Task: estimate the DFT-PBEsol result for the band of the bend of OH bonded to Ga (the lower in wavenumber of 2 such; 2 modes per cell) at the reacting site after the step O-H* + MoO2Cl2 → O-MoO2Cl* + HCl on GaAs(110), with one OH on each top Ga and one H on each top As (1.4 nm² cell) (remark: not checked against measurements; the product may have lower forms; rough, from few k-points).
Answer: infrared intensity (per cell, summed over both in-plane directions) 870 km/mol

Task: estimate the r2SCAN+rVV10 result for the band of the antisymmetric deformation of CH3 bonded to Zn (2 modes per cell) at the reacting site after the step Zn(CH3)2(g) + H* → ZnCH3* + CH4(g) (at a surface P atom; with one H on each dimer) on H-covered (2×2)-In0.5Ga0.5P(001) (1.3 nm² cell) (remark: not checked against measurements; the product may have lower forms).
Answer: infrared intensity (per cell, field normal to the surface) 0.1 km/mol

Task: estimate the r2SCAN+rVV10 result for the band of the umbrella of CH3 bonded to C (the higher in wavenumber of 2 such; one mode per cell) at the reacting site after the step Ru(dmbd)(CO)3 → Ru(dmbd)(CO)2* + CO* (dmbd = 2,3-dimethylbutadiene) on clean W(110) (1.1 nm² cell) (remark: not checked against measurements; the product may have lower forms).
Answer: infrared intensity (per cell, field normal to the surface) 2.1 km/mol

Q: What does DFT-PBEsol give for the band of the antisymmetric C-H stretch of CH3 bonded to O (4 modes per cell) at the reacting site after the step O-Hf(OMe)3* + H2S → O-Hf(OMe)2(SH)* + MeOH (earlier: Hf(OMe)4 monomer binds at O-H and loses OMe as MeOH) on α-cristobalite SiO2(101) with a single-silanol density of 4.9 nm⁻² (1.6 nm² cell) (remark: not checked against measurements; the product may have lower forms)?
A: The infrared intensity (per cell, field normal to the surface) is 17 km/mol.

Task: estimate the rev-vdW-DF2 result for the band of the wag of BH2 bonded to two Si (one mode per cell) at the reacting site after the step B2H6(g) → BH3* + BH3(g) (at the two atoms of one dimer (bare Si and bare Si)) on Si0.25Ge0.75(001)-2×1:H (termination intact outside the reaction site) (2.5 nm² cell) (remark: not checked against measurements; the product may have lower forms).
Answer: infrared intensity (per cell, field normal to the surface) 2.0 km/mol

Task: estimate the r2SCAN+rVV10 result for the band of the C-H stretch of CH3 bonded to C (one mode per cell) at the reacting site after the step Pt(MeCp)Me3 → Pt(MeCp)Me2* + Me* on clean Mo(110) (1.1 nm² cell) (remark: not checked against measurements; other bonds also changed, which the equation doesn't show; the product may have lower forms).
Answer: infrared intensity (per cell, field normal to the surface) 1.6 km/mol

Task: estimate the DFT-PBEsol result for the band of the bend of OH bonded to three Zn (the lower in wavenumber of 2 such; one mode per cell) at the reacting site before the step O-H* + HfCl4 → O-HfCl3* + HCl on OH-terminated wurtzite ZnO(0001) (5.6 bridging OH nm⁻²) (1.1 nm² cell) (remark: not checked against measurements; the slab has an unscreened polarization field; less sure, as it couples to atoms that were held).
Answer: infrared intensity (per cell, field normal to the surface) 0.0 km/mol

Q: What does rev-vdW-DF2 give for the band of the Si-H stretch of SiH2 bonded to Cl and Ge (the lower in wavenumber of 2 such; one mode per cell) at the reacting site after the step SiH2Cl2(g) → SiH2Cl* + Cl* (at two bonded surface atoms (bare Si and bare Ge)) on otherwise H-covered Si(110) (1.3 nm² cell) (remark: not checked against measurements; the product may have lower forms)?
A: The infrared intensity (per cell, field normal to the surface) is 9.4 km/mol.

Task: estimate the rev-vdW-DF2 result for the band of the Al-O stretch of OH2 bonded to Al (mixed with the motion of the slab's own bonds; 3 modes per cell) on AlN(0001), with OH on three in four of the top Al atoms and H2O on the rest (1.0 nm² cell) (remark: not checked against measurements; the slab has an unscreened polarization field).
Answer: infrared intensity (per cell, field normal to the surface) 8.4 km/mol

Q: What does r2SCAN+rVV10 give for the band of the bend of OH bonded to Ga and In (the 2nd highest in wavenumber of 3 such; one mode per cell) at the reacting site before the step O-H* + O-AlMe2* → (O)2AlMe* + CH4 (earlier: AlMe3 monomer binds at O-H and loses Me as CH4) on OH-terminated amorphous InGaZnO4 (6.9 OH nm⁻²) (1.2 nm² cell) (remark: not checked against measurements; one small patch, and a learned potential made the glass; noisy force constants)?
A: The infrared intensity (per cell, field normal to the surface) is 26 km/mol.

Q: What does r2SCAN+rVV10 give for the band of the umbrella of GeH3 bonded to Si (2 modes per cell) at the reacting site after the step Ge2H6(g) → GeH3* + GeH3* (at the two atoms of one dimer (bare Si and bare Si)) on Si0.5Ge0.5(001)-2×1:H (termination intact outside the reaction site) (2.5 nm² cell) (remark: not checked against measurements; the product may have lower forms)?
A: The infrared intensity (per cell, field normal to the surface) is 160 km/mol.

Q: What does rev-vdW-DF2 give for the band of the antisymmetric B-H stretch of BH2 bonded to two Ge (one mode per cell) at the reacting site after the step BH3(g) → BH2* + H* (at the two atoms of one dimer (bare Ge and bare Ge)) on pristine Ge(001)(2×1) (2.6 nm² cell) (remark: not checked against measurements; other bonds also changed, which the equation doesn't show; the product may have lower forms)?
A: The infrared intensity (per cell, field normal to the surface) is 0.0 km/mol.